Calculated properties

HISS run on F on O's site in amorphous Ga-Zn oxide (Ga:Zn = 1:5), at an O site originally bonded to Ga at 1.84 Å, Zn at 1.96 Å, Zn at 2.06 Å, Zn at 2.15 Å (remark: a learned potential made the glass; not checked against measurements; one site in one model; the ion has left its site, so it's more like an interstitial near a neutral vacancy) finished: transition level below conduction band (+1/-1) = 0.15 eV
HSE run on MgO in Fm-3m, copper incorporated on the magnesium sublattice (remark: this method missed its lab check on levels) finished: emission width at 300 K (hole capture at charge -1) = 0.78 eV
ωB97X-D3(BJ) run on gaseous PtO(OH)2, name: dihydroxooxoplatinum finished: Hirshfeld charge on the Pt atom = 0.60 e, Hirshfeld charge on the lone O on the central Pt = -0.32 e, Hirshfeld charge on each hydroxo ligand = -0.14 e
r²SCAN-D4//ωB97X-D3(BJ) run on the gas-phase dissociation InHCl2 → InCl2 + H (remark: not checked against measurements) finished: bond dissociation energy at 0 K = 2.73 eV
LAK on r²SCAN geometries run on amorphous InGaZnO4 (cooled at 3 K/ps), O atom (bonded to 2 In and 1 Ga; 2.64 Å from the defect) at interstitial H (charge +1; as a hydroxyl; nearest metals Ga at 2.3 Å, Ga at 2.6 Å, In at 2.8 Å, In at 3.1 Å and In at 3.1 Å) (remark: such values missed their lab check; a learned potential made the glass) finished: quadrupole coupling C_Q of ¹⁷O = 5.29 MHz
harmonic transition-state theory on optB88-vdW//rev-vdW-DF2 run on reaction Al(C2H5)(EtCp)* → Al(C2H5)* + (EtCp)* on Al/Co-terminated CoAl(110) (remark: the same calculation in rev-vdW-DF2 missed its lab check on barriers; the saddle has no imaginary mode on a rigid slab) finished: log10 of the backward rate constant in s⁻¹ (300 °C, per site at unit coverages) = 7.5
transition-state theory on RPBE//r²SCAN+rVV10 run on (101) face of α-cristobalite (SiO2) bearing 4.9 single silanols (≡Si–OH) per square nanometre, reaction O-AlMe(OiPr)* + NH2 → O-Al(OiPr)(CH2)* + NH3 (hydrogen abstraction by a radical; following O-H* + AlMe2(OiPr) → O-AlMe(OiPr)* + CH4; the grafted Al is bonded to one O and one OH of the surface), 1.63 nm² cell (remark: not checked against measurements; a lower path may exist; depends by tenths of an eV on whether the radical is hydrogen-bonded; depends on whether the radical takes a hydrogen bond) finished: log10 of the rate of crossing the barrier in s⁻¹ (from the gas at 1 Torr, per free site, 100 °C) = 0.9, log10 of the rate of crossing the barrier in s⁻¹ (from the gas at 1 Torr, per free site, 200 °C) = 1.4, log10 of the rate of crossing the barrier in s⁻¹ (from the gas at 1 Torr, per free site, 300 °C) = 1.8, log10 of the rate of crossing the barrier in s⁻¹ (from the gas at 1 Torr, per free site, 400 °C) = 2.1
r²SCAN+rVV10 run on polar orthorhombic (Pca21) Hf0.5Zr0.5O2 with Ti on 6.25% of the cation sites, (111) film at +2% biaxial strain, one quasi-random Hf15Zr15Ti2O64 cell, lowest unconstrained path found for polarization reversal in 32 formula units finished: volume per cation site (at the transition state) = 33.76 Å³, calculated band gap (at the transition state) = 3.70 eV
GGA-PBEsol run on zinc blende AlN doped with 16.7% In on the cation sites, stress-free, one quasi-random Al40In8N48 cell (remark: not checked against measurements) finished: energy relative to the wurtzite phase = 45.8 meV per formula unit
r²SCAN run on a-In–Ga–Zn–O with cation ratio In:Ga:Zn = 1:3:6, Zn atom (bonded to 4 O; 3.75 Å from the defect) at an O vacancy (charge +2; the missing O was bonded to 1 Ga and 3 Zn; nearest metals Zn at 2.1 Å, Ga at 2.3 Å, Zn at 2.5 Å, Zn at 2.6 Å and Zn at 3.1 Å) (remark: such values missed their lab check; a learned potential made the glass; includes a lasting rearrangement of the glass) finished: quadrupole coupling C_Q of ⁶⁷Zn = 32.7 MHz, field-gradient asymmetry η = 0.79
r²SCAN + Boltzmann transport run on Rh2Si in Pnma (remark: this method missed its lab check; the mean free path is too short for Boltzmann transport to be reliable) finished: phonon-limited resistivity at 673 K (along a) = 126 μΩ cm, phonon-limited resistivity at 673 K (along b) = 137 μΩ cm, phonon-limited resistivity at 673 K (along c) = 88.0 μΩ cm, phonon-limited resistivity at 673 K (averaged over directions) = 113 μΩ cm
r²SCAN-D4//ωB97X-D3(BJ) run on RuF2⁻ formation by electron attachment to gas-phase RuF3 with loss of a neutral fluorine atom (remark: not checked against measurements) finished: thermochemical threshold energy at 0 K = 1.61 eV
B2GP-PLYP-D3(BJ)//ωB97X-D3(BJ) run on gaseous CoOI2, name: diiodooxocobalt (remark: a ground state's spin is unsure) finished: electronic energy of the quartet relative to the sextet = 0.91 eV
HSE06 on r²SCAN geometries run on amorphous In-Ga-Zn oxide (In:Ga:Zn = 2:1:3), In atom (bonded to 5 O; 3.95 Å from the defect) at an O vacancy (charge +2; the missing O was bonded to 1 In, 1 Ga and 2 Zn; nearest metals Zn at 1.8 Å, In at 2.1 Å, Zn at 2.5 Å, Ga at 2.7 Å and Zn at 3.1 Å) (remark: such values missed their lab check, which had only other elements; a learned potential made the glass; includes a lasting rearrangement of the glass) finished: quadrupole coupling C_Q of ¹¹⁵In = -112 MHz
r²SCAN+rVV10 with HSE06 band edges run on cristobalite-like GeSe2 in I-42d, W on Ge's site, with the pure elements as reservoirs (remark: not checked against measurements) finished: formation energy with Fermi level in mid gap = 1.30 eV, most stable charge with Fermi level in mid gap = 0.00 e
r²SCAN run on F_O in amorphous In-Ga-Zn-O (In:Ga:Zn = 3:1:1), at an O site originally bonded to In at 2.09 Å, In at 2.12 Å, In at 2.15 Å (remark: a learned potential made the glass; not checked against measurements; one site in one model) finished: reaction energy of filling the O vacancy (negative if favourable) (from ½F2, charge +2 when empty and +1 when filled, Fermi level at the conduction band minimum) = -4.33 eV
LAK on r²SCAN geometries run on a-InZnO (In:Zn = 1:1), In atom (bonded to 6 O; 3.76 Å from the defect) at an O vacancy holding one H (charge -1; as H on metal; the missing O was bonded to 3 In and 1 Zn; nearest metals In at 1.7 Å, In at 2.3 Å, In at 2.5 Å, In at 2.5 Å and Zn at 3.5 Å) (remark: such values missed their lab check, which had only other elements; a learned potential made the glass; it may ionize in a larger cell; metals trap two of the electrons, and in HSE06 such forms are almost never as stable as charge +1) finished: quadrupole coupling C_Q of ¹¹⁵In = 234 MHz
HSE06-D3(BJ)//r²SCAN+rVV10 with a CCSD(T) cluster correction run on mono-H-terminated Si(100)-(2×1) (one H bonded to each dimer atom), etch step (*Ge)(*Si)(*SiH)SiH + H(g) → (*Ge)(*SiH)SiH2 + *Si• (H• breaking the Si-Si back bond; Ge in place of one of the site's Si neighbours), 1.18 nm² cell (remark: not checked against measurements) finished: reaction energy (from the separated reactants to the product) = -0.93 eV
r²SCAN on PBEsol geometries run on WC in P-6m2, randomly distributed substitutional S on C sites, 2.9 per 100 lattice sites, or 6% of the C sites finished: density of states at the Fermi level = 0.10 states/(eV atom)
HSE06 (partly with r²SCAN force constants) + T-matrix and Boltzmann transport run on monoclinic Ga2O3, arsenic incorporated on the oxygen sublattice, threefold (two tetrahedral Ga neighbors) O site, charge -1, As relaxed off the site, no free-carrier scattering, 1e20 defects/cm³ (remark: the same calculation in r2SCAN missed its lab check on dopants that give free carriers; the defect's scattering is probably a little low; the longest shear waves are probably too slow) finished: mean phonon-defect scattering rate from the force-constant change alone (1 THz) = 1.7 ns⁻¹
r²SCAN+rVV10 run on SiH2(NEt2)2 adsorbed on amorphous Si3N4 with 4.3 NH2 and 4.3 NH per nm², coverage 0.43 per nm², intact (remark: one small patch, and a learned potential made the glass; the surface is metastable, as it has a lower form) finished: deformation energy of the surface = 0.04 eV, deformation energy of the adsorbate = 0.12 eV, interaction energy of the deformed adsorbate and surface = -1.06 eV, nonlocal dispersion term of the adsorption energy = -0.65 eV
r²SCAN run on HfO2 (monoclinic, P21/c), clamped to the polar phase's (101) plane at +2% biaxial strain, in its own lowest orientation (remark: not checked against measurements) finished: mean static permittivity (at fixed strain) = 17.8, static permittivity normal to the film (at fixed strain, with its long axis at about 45° to the film's normal, its twofold axis in the film's plane and the normal within its obtuse angle) = 19.9, mean optical permittivity = 4.68, lowest principal static permittivity (at fixed strain) = 15.1, middle principal static permittivity (at fixed strain) = 17.8, highest principal static permittivity (at fixed strain) = 20.5
r²SCAN run on hexagonal La2O3 in P-3m1, Zn migration by the vacancy mechanism, path: the lowest for long-range travel within one plane, on La's site, paired with a vacancy of La, charge -4 (remark: the pair may not be bound; a rival form or path lies close; not checked against measurements) finished: migration volume (positive if pressure raises the barrier) = 5.5 Å³, slope of the migration barrier with tensile biaxial strain in the (001) plane = 110 meV/%, slope of the migration barrier with tensile strain under uniaxial stress along [100] (minimum over orientations) = -12 meV/%, slope of the migration barrier with tensile strain under uniaxial stress along [100] (maximum over orientations) = 54 meV/%
rev-vdW-DF2//r²SCAN+rVV10 run on InMe3 adsorbed on hydroxylated anatase TiO2(001), with 4.7 terminal OH per nm², coverage 0.78 per nm², intact (remark: not checked against measurements; the real surface's reconstruction is left out) finished: adsorption energy (negative if bound) = -0.77 eV
r²SCAN run on ZrHfO4 in Pc, copper incorporated on the hafnium sublattice, net spin 3 μB at charge +2 and 4 μB at charge +1, in a metastable form at charge +1 (remark: the same atoms are lower as another defect; one charge is never the lowest (negative U); a lower electronic state was found; one charge would lose its carrier to a band; the host also self-traps holes; such energies were too low in their lab check) finished: vertical photoionization energy (hole release from charge +2) = 1.56 eV
ωB97M(2)//PBE0-D3(BJ) run on the gas-phase reaction Cr(CO)5(OH2) → Cr(CO)5 + H2O (remark: this method missed its lab check; a structure keeps a stray imaginary mode) finished: bond dissociation enthalpy at 298 K = 83.6 kJ/mol
HSE06 on r²SCAN geometries run on InN in P63mc, inversion domain boundary of the type IDB* on (10-10), under 2% tensile biaxial strain in the plane (remark: not checked against measurements) finished: fault energy = 136 mJ/m²
r²SCAN+rVV10 run on polar Pca2₁ ZrO2 containing Sr on 3.12% of cation sites together with compensating O-site vacancies on 1.56% of O sites, clamped to the polar phase's (111) plane at -2% biaxial strain, in its own lowest orientation, one quasi-random Zr31SrO63 cell (remark: not checked against measurements) finished: energy relative to the polar Pca21 film = 0.0 meV per formula unit
r²SCAN-D4//ωB97X-D3(BJ) run on the gas-phase dissociative electron attachment e⁻ + AsClBr2 → AsBr2⁻ + Cl (remark: not checked against measurements; a ground state's spin is unsure) finished: thermochemical threshold energy at 0 K = 1.37 eV
ωB97M-V/SMD//B3LYP-D4 run on the second transition state in the aqueous cleavage of the Ge-Ge bond of GeH(OH)2-GeH3 (a cluster model of germanium) by OH⁻, 3 further explicit waters, etchant at 1 mol/L, associative path; at this point: Ge-Ge breaks finished: Ge-Ge Wiberg bond order (bond to the leaving group) = 0.27, intrinsic atomic orbital charge on the central Ge = 1.39 e, intrinsic atomic orbital charge on the leaving Ge = -0.33 e
r²SCAN + Boltzmann transport with a constant relaxation time run on TlNa in Cmcm, r2SCAN structure, axes c < b < a (remark: this method missed its lab check on Hall coefficients for a constant mean free path; a component's sign depends on the scattering that is assumed; so anisotropic that a polycrystal's value can lie far from the mean) finished: ordinary weak-field Hall coefficient at 295 K (negative if electron-like) (field along a) = -1.11 ×10⁻¹⁰ m³/C, ordinary weak-field Hall coefficient at 295 K (negative if electron-like) (field along b) = -4.37 ×10⁻¹⁰ m³/C, ordinary weak-field Hall coefficient at 295 K (negative if electron-like) (field along c) = -0.161 ×10⁻¹⁰ m³/C, ordinary weak-field Hall coefficient at 295 K (negative if electron-like) (averaged over directions) = -1.88 ×10⁻¹⁰ m³/C
LAK on r²SCAN geometries run on a-In–Ga–Zn–O with cation ratio In:Ga:Zn = 1:1:4, O atom (bonded to 4 Zn; 3.13 Å from the defect) at an O vacancy (charge +2; the missing O was bonded to 1 In, 1 Ga and 2 Zn; nearest metals Ga at 2.0 Å, Zn at 2.1 Å, Zn at 2.6 Å, In at 2.7 Å and Zn at 3.2 Å) (remark: such values missed their lab check; a learned potential made the glass; includes a lasting rearrangement of the glass) finished: quadrupole coupling C_Q of ¹⁷O = -2.37 MHz